Calculated properties

TiMo3CN3 [Pm-3m] / HSEsol / density of states within about 0.2 eV of the Fermi level 0.446 states/eV per atom
Mg3CuGa3Ge2 [P-62m] / rVV10 / density of states within about 0.2 eV of the Fermi level 0.352 states/eV per atom
La2Ir2Ag [Immm] / vdW-DF-cx / density of states within about 0.2 eV of the Fermi level 0.666 states/eV per atom
MgAl5 [P-62m] / r2SCAN meta-GGA (remark: doubtful) / density of states within about 0.2 eV of the Fermi level 0.398 states/eV per atom